Within r²SCAN with semicore states, an O atom (bonded to 3 In and 1 Ga at 1.90 to 2.46 Å) in amorphous In-Ga-Zn oxide (In:Ga:Zn = 10:1:1) (defect-free, quenched sample 7) (remark: such values missed their lab check; a learned potential made the glass) is found to have a NQCC C_Q for ¹⁷O of 3.14 MHz.
Within HISS, Nb on In's site in zinc-blende InP (F-43m) (net spin 1 μB at charge +1 and 2 μB at charge 0) (remark: such values missed their lab check) is found to have a lattice relaxation energy in charge state +1, starting from the relaxed structure of charge state 0 of 0.17 eV, a dimensionless Huang–Rhys coupling constant S for the defect relaxing in charge state +1 from its charge 0 geometry of 6.9, an effective vibrational energy ħΩ of the charge +1 state along the +1/0 configuration coordinate of 24 meV, a lattice relaxation energy in charge state 0, starting from the relaxed structure of charge state +1 of 0.17 eV, a dimensionless Huang–Rhys coupling constant S for the defect relaxing in charge state 0 from its charge +1 geometry of 6.7 and an effective vibrational energy ħΩ of the charge 0 state along the +1/0 configuration coordinate of 24 meV.